Calculated properties

Within r2SCAN+D3(BJ)-ATM, a sheet of Nb3Br8 in P-3m1 (1 layer) (remark: doubtful) is found to have a workfunction of 4.50 eV.
Within r2SCAN+D4+SOC, the (100) surface of SrAg2Bi2 in P4/nmm (7.1 Å film) is found to have a workfunction of 3.90 eV.
the (101) V4WIr5 surface in P4/mmm (d_slab = 10.8 Å) was studied in PBEsol, where its workfunction equals 4.52 eV.
the (001) Hf2Ti2N3 surface in C2/m (d_slab = 5.1 Å) was studied in optB88-vdW, where its workfunction equals 3.24 eV.